crystal; symmetry; functional; result; measured
GeO5TaTl; Pnma; r2SCAN; "density 7.93 g/cm³; energy above competing phases 80 meV/atom; cohesive energy 5.68 eV/atom"; -
BeSiTi; Imma; r2SCAN; "density 3.92 g/cm³; energy above competing phases 69 meV/atom; cohesive energy 4.90 eV/atom; states at Fermi level 0.25 per eV per atom"; -
BPt3Sc; P4mm; PBEsol; "density 14.44 g/cm³; states at Fermi level 0.22 per eV per atom"; -
Ba16Ga7InNb8O48; Fm-3m; r2SCAN; "density 6.75 g/cm³; energy above competing phases 3 meV/atom; cohesive energy 5.97 eV/atom"; -
Al2O4Pb; P21; r2SCAN; "density 5.46 g/cm³; energy above competing phases 25 meV/atom; cohesive energy 5.75 eV/atom"; density = 5640 kg/m³
Al4La3O7; C2/m; r2SCAN; "density 5.82 g/cm³; cohesive energy 6.18 eV/atom; states at Fermi level 0.13 per eV per atom"; -
GaS; Pnnm; r2SCAN; "density 3.73 g/cm³; energy above competing phases 54 meV/atom; cohesive energy 3.62 eV/atom"; GaS (hexagonal, P63/mmc): density = 3.75 g/cm³
CoNiP4; P21212; PBEsol; "density 5.10 g/cm³; energy above competing phases 34 meV/atom; states at Fermi level 0.19 per eV per atom"; -